Formula	Space group	Functional	Result
Cs$_{2}$KTaPo$_{4}$	#121	r2SCAN+rVV10	atomisation energy per atom 3.29 eV/atom; density ρ 5.99 g/cc; SOC-corrected formation energy -0.648 eV/atom
Hf$_{2}$N$_{2}$Se	#194	GW (G₀W₀@r2SCAN)	calculated band-gap energy 1.60 eV